{"formula": "Ge4RuP4", "sg": "P1", "xc": "B3LYP", "theoretical smallest direct gap [eV]": 2.567}
{"formula": "Sn2GeCdSe4", "sg": "Pm", "case": "on the lattice of Sn2GeZnSe4", "xc": "r²SCAN0", "theoretical smallest direct gap [eV]": 0.618}
{"formula": "In2TaNbO8", "sg": "P2", "case": "biaxially strained by -2.4% in the (010) plane", "xc": "HSE06@PBE", "theoretical smallest direct gap [eV]": 5.555}
{"formula": "Sc2Ge2O5", "sg": "P-3m1", "xc": "r²SCAN+rVV10", "theoretical smallest direct gap [eV]": 1.100}
{"formula": "C3H5I5NNb", "sg": "Pna21", "xc": "LDA", "theoretical smallest direct gap [eV]": 0.894}
{"formula": "CdMg7S6Se2", "sg": "P3m1", "xc": "HSE06", "theoretical smallest direct gap [eV]": 3.440}
{"formula": "CsRb4CuSb2", "sg": "R-3m", "xc": "HSE06", "theoretical smallest direct gap [eV]": 1.633}
{"formula": "Cs3NbO2S2", "sg": "Imm2", "case": "at the lattice parameters of Cs3VO2S2", "xc": "HSE06", "theoretical smallest direct gap [eV]": 4.227}